trigonal Cs3EuSb2O6 (#164) by r²SCAN => europium site moment 6.03 μ_B
Rh2CoAl (Fm-3m) by r²SCAN => rhodium site moment 0.52 μ_B, cobalt site moment 2.20 μ_B, aluminum site moment -0.03 μ_B
orthorhombic YSc2Ir (#62) by r²SCAN => scandium site moment 0.05 μ_B
monoclinic Np2Mo3Si4 (#14) by r²SCAN => neptunium site moment 3.39 μ_B
Mg2TiFeRh4 (P4/mmm) by r²SCAN => titanium site moment -0.25 μ_B, iron site moment 3.47 μ_B, rhodium site moment 0.38 μ_B
La10Sn3Ge3 (P-62m) by r²SCAN => germanium site moment -0.07 μ_B
orthorhombic Gd2OsB6 (#55) by r²SCAN => osmium site moment -0.05 μ_B
monoclinic Eu2(CN2)Br2 (#12) by r²SCAN => europium site moment 6.79 μ_B